Al$_{3}$B$_{3}$P$_{4}$As$_{2}$ (P3m1) by DFT (LDA) -> formation energy per atom -0.2 eV per atom
silver copper chloride Ag$_{4}$CuCl$_{5}$ (R3m) by AM05 -> electron effective mass 0.26 m₀
Ge$_{2}$Si$_{2}$C (Imm2), -3.6% biaxial strain in the (100) plane by DFT-r2SCAN -> atomic volume 16 Å^3/atom
nickel gallium fluoride NiGaF$_{6}$ (R$\bar{3}$), no spin by DFT (LDA) -> density of states N(E) averaged over approximately E$_{F}$ ± 0.4 eV 0.609 states/eV per atom
SrAgPb (P-62m) by DFT-PBEsol -> density of states N(E) averaged over approximately E$_{F}$ ± 0.2 eV 0.434 states/eV per atom, isotropic shear modulus μ (Hill approximation) 22.57 GPa, Young's modulus E in the Hill approximation 57.73 GPa, second-order elastic constant C$_{11}$ 73.64 GPa, second-order elastic constant C$_{12}$ 27.86 GPa, second-order elastic constant C$_{13}$ 31.80 GPa
Zr$_{2}$V$_{4}$Mo$_{2}$Si$_{3}$Ge (C2) by DFT-PBEsol -> atomic volume 15 Å^3/atom
WIr2 (C2/m), on the lattice of WCo2 by DFT-HSE06 -> density of states N(E) averaged over approximately E$_{F}$ ± 0.2 eV 0.474 states/eV per atom
Cd$_{3}$Bi$_{2}$S$_{2}$Cl$_{8}$ (C2/m) by rev-vdW-DF2 -> atomic volume 26 Å^3/atom